DFT results

crystal & symmetry & system & theory & remark & result \\
\hline
zinc(II) oxide (ZnO) & - & diffusion of the $\mathrm{In_{Zn}}$-$\mathrm{V_{Zn}}$ complex, 1- charge state & RPA+ on r2SCAN's orbitals & this method missed its lab check & activation energy for migration in the (0 0 1) plane 1.27 eV \\
zirconium oxide (ZrO$_2$) & P4$_2$/nmc, No. 137 & N hopping between interstitial positions, tetragonal, 3- charge state & r2SCAN meta-GGA & With this defect the whole of the smaller supercell can distort from the tetragonal structure, and fall in r2SCAN by 1.6 eV; The lowest form's or the saddle's largest moves, in the smaller cell and then in HSE06, add up to over 0.8 Å, so HSE06's value is less sure & E$_{mig}$ for 3D diffusion 1.48 eV \\
aluminium oxide (Al$_2$O$_3$) & C2/m, No. 12 & Pt hopping between interstitial positions, θ-phase, neutral charge state & r2SCAN meta-GGA & - & migration energy (E$_m$) parallel to [0 1 0] 0.94 eV; upper limit on E$_{mig}$ for (2 0 $\bar{1}$) in-plane diffusion 3.02 eV; migration barrier ΔE$_m$ in all three dimensions (upper limit) 3.46 eV \\
aluminum arsenide (AlAs) & - & Fe hopping between interstitial positions, 1+ charge state, unpaired electrons: 3 & RPA+ on HSE06's orbitals & - & barrier to long-range migration in 3D 0.61 eV \\